Simulation summary

Calculations on the (101) surface of Mg2TiAu3 [P4/mmm] (6.0 Å film) with HSE yield a net magnetization of 0.26 Bohr magnetons per atom.
Calculations on the (100) face of Ag2F8Rh [C2/m] (9.6 Å thick) with r²SCAN yield a net magnetization of 0.22 Bohr magnetons per atom.
Calculations on the (100) face of rutile vanadium dioxide (9.1 Å thick) with r²SCAN yield a net magnetization of 0.33 Bohr magnetons per atom.
With PBEsol+SOC, we obtain for the (110) face of Al2MnTi [P4/mmm] (3.9 Å thick) a net magnetization of 0.94 Bohr magnetons per atom.
With r2SCAN+D3(BJ), we obtain for Ag3AuO10Ru2 [Pmm2] a net magnetization of 0.02 Bohr magnetons per atom.
Calculations on a (11-20)-oriented slab of NiPd (film thickness ~8 Å) with r²SCAN yield a net magnetization of 0.55 Bohr magnetons per atom.
Calculations on the (10-10) face of CrRh5 [P-62m] (4.0 Å thick) with optB88-vdW yield a net magnetization of 0.29 Bohr magnetons per atom.
Calculations on the (100) face of CCl2Eu2N2 [C2/m] (14.2 Å thick) with HSE yield a net magnetization of 2.00 Bohr magnetons per atom.